Simulation summary

We ran CCSD(T)//ωB97X-D3(BJ) on the gas-phase dissociative electron attachment e⁻ + Fe(dmbd) → Fe⁻ + dmbd (dmbd: 2,3-dimethylbutadiene) (remark: not checked against measurements) and found that its reaction threshold energy from thermochemistry at 0 K is 0.98 eV.
We ran B2GP-PLYP-D3(BJ)//ωB97X-D3(BJ) on the THF⁺ + W(CO)5 + 2 e⁻ channel of gas-phase electron-impact ionization of W(CO)5(thf) (thf: tetrahydrofuran) (remark: not checked against measurements) and found that its reaction threshold energy from thermochemistry at 0 K is 10.77 eV.
We ran PBE0-D3(BJ)//ωB97X-D3(BJ) on the gas-phase dissociative electron attachment e⁻ + Ru(PF3)5 → Ru(PF3)4⁻ + PF3 (remark: not checked against measurements) and found that its reaction threshold energy from thermochemistry at 0 K is -1.00 eV.
When the gas-phase dissociative electron attachment e⁻ + RuCp2 → RuCp + Cp⁻ is calculated with CCSD(T)//ωB97X-D3(BJ) (remark: not checked against measurements), the reaction threshold energy from thermochemistry at 0 K is 4.46 eV.
We ran B2GP-PLYP-D3(BJ)//ωB97X-D3(BJ) on the gas-phase dissociative ionization e⁻ + As(NHMe)3 → As(NHMe)2⁺ + NHMe + 2 e⁻ (remark: not checked against measurements) and found that its reaction threshold energy from thermochemistry at 0 K is 8.55 eV.
When the gas-phase ion-pair formation e⁻ + Si(NMe2)3(OiPr) → Si(NMe2)2(OiPr)⁻ + NMe2⁺ (rearranged) + e⁻ is calculated with B2GP-PLYP-D3(BJ)//ωB97X-D3(BJ) (remark: not checked against measurements), the reaction threshold energy from thermochemistry at 0 K is 8.94 eV.
When the gas-phase dissociative ionization e⁻ + PtHMe(cod) → PtMe(cod) + H⁺ + 2 e⁻ (cod: 1,5-cyclooctadiene) is calculated with PBE0-D3(BJ)//ωB97X-D3(BJ) (remark: not checked against measurements), the reaction threshold energy from thermochemistry at 0 K is 17.03 eV.
When the gas-phase ion-pair formation e⁻ + MnCp(CO)(CNMe) → MnCp(CO)⁺ + CNMe⁻ (as loosely held pieces) + e⁻ (CNMe: methyl isocyanide) is calculated with r²SCAN-D4//ωB97X-D3(BJ) (remark: not checked against measurements; a ground state's spin is unsure), the reaction threshold energy from thermochemistry at 0 K is 8.20 eV.
We ran B2GP-PLYP-D3(BJ)//ωB97X-D3(BJ) on the gas-phase dissociative ionization e⁻ + P(NH2)(OtBu)2 → P(OtBu)2 + NH2⁺ + 2 e⁻ (remark: not checked against measurements) and found that its reaction threshold energy from thermochemistry at 0 K is 14.59 eV.
When the gas-phase ion-pair formation e⁻ + Zr(OMe)4(NCMe) → Zr(OMe)4⁻ + MeCN⁺ + e⁻ (NCMe: acetonitrile) is calculated with ωB97M-V//ωB97X-D3(BJ) (remark: not checked against measurements), the reaction threshold energy from thermochemistry at 0 K is 12.69 eV.
We ran CCSD(T)//ωB97X-D3(BJ) on the TeCl + rearranged NiPr2⁺ + 2e⁻ channel in the electron ionization of gas-phase TeCl(NiPr2) (remark: not checked against measurements) and found that its reaction threshold energy from thermochemistry at 0 K is 6.73 eV.
When the gas-phase dissociative electron attachment e⁻ + IrCp(vtms)(CO) → Ir(vtms)(CO)⁻ + Cp (vtms: vinyltrimethylsilane) is calculated with PBE0-D3(BJ)//ωB97X-D3(BJ) (remark: not checked against measurements), the reaction threshold energy from thermochemistry at 0 K is 2.21 eV.
When the gas-phase dissociative electron attachment e⁻ + NbF4(OtBu) → NbF4⁻ + OtBu is calculated with B2GP-PLYP-D3(BJ)//ωB97X-D3(BJ) (remark: not checked against measurements), the reaction threshold energy from thermochemistry at 0 K is 2.71 eV.
When the gas-phase dissociative ionization e⁻ + Se(NH2)(NHtBu) → Se(NH2) + NHtBu⁺ (rearranged) + 2 e⁻ is calculated with PBE0-D3(BJ)//ωB97X-D3(BJ) (remark: not checked against measurements), the reaction threshold energy from thermochemistry at 0 K is 7.05 eV.
When the Br⁻ + BBr2·py channel in gas-phase DEA to the pyridine adduct BBr3·py (py: pyridine) is calculated with CCSD(T)//ωB97X-D3(BJ) (remark: not checked against measurements), the reaction threshold energy from thermochemistry at 0 K is -0.24 eV.
We ran r²SCAN-D4//ωB97X-D3(BJ) on the gas-phase dissociative electron attachment e⁻ + ScCl3(PMe3) → ScCl2(PMe3)⁻ + Cl (remark: not checked against measurements) and found that its reaction threshold energy from thermochemistry at 0 K is 4.87 eV.